compound	symmetry	system	functional	remark	result
tetragonal HfRu2FeC	P4/mmm, No. 123	neutral V_Hf defect, 30-atom cell, μ_i = μ_i(pure element)	DFT-r2SCAN	doubtful	formation energy 3.66 eV
monoclinic Mg2HfO4	C2/m, No. 12	(110) facet, thickness t = 12.6 Å	rMGGAC	-	electron affinity 1.91 eV
RbTlS	C2/m	(110) surface, 12.6 Å film	DFT-PBEsol	-	calculated smallest direct gap 1.456 eV
tetragonal Ta8Ni3Pt	P422, No. 89	-	DFT-r2SCAN	-	density of states within about 0.4 eV of the Fermi level 0.795 states/eV per atom; shear modulus (Hill average) 103.4 GPa; Young's modulus (Hill average) 270.6 GPa; energy of mixing from Ta2Ni and Ta2Pt in the I4/mcm structure -5.375 meV/atom; Poisson's ratio (Hill average) 0.309; longitudinal speed of sound in a polycrystal 4.873 km/s
rhombohedral HfZr2MoC4	R3m, No. 160	neutral V_Hf defect, 32 atoms/cell	DFT-r2SCAN	-	mean outward shift of the defect site's first shell of neighbours 0.042 Å
Pd3AuCu2Sn8	Pm	-	DFT-HSE06	-	volume 21.3 Å³ per atom
orthorhombic VWMo2Si8	Cmm2, No. 35	-	DFT-HSE06	-	calculated band gap 0.00 eV
VHf4TaC6	P1	neutral Hf vacancy (site 2 of 4), 36-atom cell	DFT-HSE06	-	density of states within about 0.4 eV of the Fermi level 0.166 states/eV per atom